Calculated properties

r²SCAN run on CuSiO3 (space group Pmma) finished: net magnetic moment μ = 0.0 μB/atom